formula; symmetry; system; functional; disordering temperature from a cluster expansion fitted to a machine-learning potential [K]; proportion of antisites at 1000 K predicted by a cluster expansion of machine learning interatomic potential energies [%]; ordering energy ΔE_ord (CE trained on ML potential energies) [meV/atom]
LaCu4Al6; P-6m2; pair: Al Cu; PET-MAD, in a cluster expansion on structures that the potential relaxed and DFT didn't; 2050; 2.9; 107
La2Ga6Al intermetallic; P-3m1; pair: Al Ga; PET-MAD, in a cluster expansion on structures that the potential relaxed and DFT didn't; 990; 35.3; 28